* Li2CaZrF8 (I-4): r²SCAN shifted to the HSE06 gap n(E ⊥ c) at 589 nm 1.50, nc(589 nm) 1.51
* triclinic C9H9N3O2S2 (P-1): r²SCAN+rVV10 shifted to the HSE06 gap refractive index at 589 nm for light polarized at 34° to b 1.72, refractive index (589 nm, 44° from c) 1.83, 589 nm refractive index along an indicatrix axis inclined at 39° to a 2.02
* monoclinic C6H2PO2F5 (P21): r²SCAN+rVV10 shifted to the HSE06 gap refractive index (589 nm, 31° from c) 1.54, b-axis refractive index at 589 nm 1.73, 589 nm refractive index along an indicatrix axis inclined at 34° to a 1.80
* monoclinic As2 Cu1 O7 Zn1 (P21/c): r²SCAN shifted to the HSE06 gap refractive index (589 nm, 44° from c) 1.74, 589 nm refractive index along an indicatrix axis inclined at 21° to a 1.85, b-axis refractive index at 589 nm 1.87